Simulation summary

When a Nb_Hf center in monoclinic HfO2 (P21/c) is calculated with HSE06 (remark: shallow levels aren't counted), the max. stable charge state is 1 e and the minimum stable charge is -1 e.